First-principles data

compound	symmetry	case	method	remark	result
Ba2SnOF6	Cc	-	r²SCAN	-	wavenumber of the most intense infrared band 799 1/cm; absolute infrared intensity of the most intense band 389 km/mol; summed IR intensity ΣI_IR 2680 km/mol; maximum polar-mode LO frequency ω_LO 832 1/cm
β-gallium oxide	-	free holes	HSE06 with spin–orbit coupling	-	largest ratio of power factor to scattering time at 300 K 23 ×10¹⁰ W/(m K² s); largest ratio of power factor to scattering time at 600 K 32 ×10¹⁰ W/(m K² s); largest ratio of power factor to scattering time at 900 K 36 ×10¹⁰ W/(m K² s)
TlHoSe2	R-3m	-	r²SCAN and r²SCAN+rVV10	-	electronic part of the relative permittivity (ε_el) 7.46; ionic dielectric constant 13.5; index of refraction 2.73; birefringence 0.135; below-bandgap Fresnel reflectance 0.215; α_el 18.3 Å³ per formula unit
Ca5As4P4	C2/m	-	r²SCAN	-	c_v at 298 K 0.475 kJ/(kg K)
ruthenium monoboride	P-6m2	-	r²SCAN	-	α_V/3 at 1000 K 7.1 ppm/K; α_V/3 at 1300 K 7.3 ppm/K
half-Heusler HfIrSb	F-43m	-	r²SCAN	-	√⟨u²⟩ per Cartesian component for Hf at 298 K 0.058 angstrom; √⟨u²⟩ per Cartesian component for Ir at 298 K 0.059 angstrom; √⟨u²⟩ per Cartesian component for Sb at 298 K 0.061 angstrom
rhodium(III) sulfide	Pbcn	-	r²SCAN	without LO-TO splitting	highest Γ-point phonon frequency 434 1/cm
BiGaO3	Pnma	-	r²SCAN	has imaginary modes; without LO-TO splitting	highest Γ-point phonon frequency 654 1/cm